DFT results

RPBE ΔSCF on r2SCAN+rVV10 geometries gives a surface Co atom (bonded to 9 Co, and to Cl and W of the adsorbate; level with the adsorbate-free surface's top heavy atom; one of 3 alike) beside the adsorbed product of the step WCl5 → WCl4* + Cl* on bare Co(0001) surface (coverage 1.19 per nm²) (remark: its lab check passed, but had no case like this; the program warned about the relaxation's electronic state; the product may have lower forms; about the mean of a spin-split line) a ΔBE(Co 2p3/2) vs. the substrate peak of -0.12 eV.